DFT results

crystal, symmetry, case, theory, calculated Eg^dir [eV], calculated band gap bowing parameter [eV]
Mo0.119Cr0.881Si2, "P6_222, no. 180", substitutionally disordered alloy, HSE06, 1.53, 0.09